Computed values

r2SCAN+rVV10 run on HoSbTe3 (space group R3m), (11-20) surface finished: surface energy = 0.64 J/m2
DFT-r2SCAN run on cubic Li2NiSi (space group F-43m) finished: shear modulus = 58 GPa, Young's modulus = 144 GPa
r2SCAN+rVV10 run on MnVTe3 (space group R-3), (11-26) surface finished: surface energy = 0.47 J/m2
DFT-r2SCAN run on hexagonal PtSn(21-30) finished: surface energy = 1.12 J/m2
DFT-r2SCAN run on monoclinic Sc2Mo (space group P2_1/m), without spin polarization finished: energy of formation = 0.20 eV/atom
r2SCAN+rVV10 run on monoclinic Ag2ZnSiTeSe3 (space group Cm) finished: bulk modulus = 55 GPa
DFT-r2SCAN run on Bi24V2O41 (space group P222) finished: depth of the self-trapped hole's level = 1.31 eV, hole self-trapping energy = 0.451 eV
DFT-r2SCAN run on tetragonal CrNi14Ge (space group P4/mmm) finished: density = 9.08 g/cm³, energy above competing phases = 31 meV/atom, cohesive energy = 4.56 eV/atom, states at Fermi level = 1.06 per eV per atom
r2SCAN+rVV10 run on rhombohedral BaCeO3 finished: net moment = 0.00 μB/atom
DFT-r2SCAN run on orthorhombic TiNi6Zn5(021) (space group Cmmm), without spin polarization finished: surface energy = 1.65 J/m2
r2SCAN+rVV10 run on tetragonal HgCdS2 (space group I-42d) finished: calculated least direct gap = 0.62 eV
DFT-r2SCAN run on triclinic Bi3PdTa12O36 (space group P1) finished: volume = 12.9 Å³/atom